Simulation summary

crystal, system, method, shortest distance from the molecule's N to an inhibitor's H [Å], height of the precursor's Hf above the undisturbed layer's top heavy atom [Å], net Bader charge of the adsorbed molecule [e]
bare Cu(111), "tetrakis(dimethylamido)hafnium adsorbed on a full inhibitor layer of butylphosphonic acid (bound by BuPO3H2 → PC4H10O3* + ½ H2; 5.4 per nm²), 1.48 nm² cell", r²SCAN+rVV10, 2.57, 4.0, 0.01
clean W(110), "(cyclopentadienyl)tris(dimethylamido)hafnium adsorbed on a full inhibitor layer of isopropanol (bound by iPrOH → C3H7O* + ½ H2; 4.0 per nm²), surface cell area 1.48 nm²", r²SCAN+rVV10, 2.55, 3.9, 0.01